DFT results

| compound | space group | method | remark | result |
|---|---|---|---|---|
| HfAg₃TlTe₄ | P-43m, No. 215 | hybrid DFT (HSE06) | - | calculated minimum vertical gap between the valence and conduction bands 2.74 eV; calculated electronic band gap Eg with SOC included 2.06 eV; calculated lowest direct energy gap with spin–orbit effects 2.54 eV |
| K3LaEr2S6 | C2/m | hybrid DFT (HSE06) | 4f levels left out | calculated minimum vertical gap between the valence and conduction bands 3.68 eV |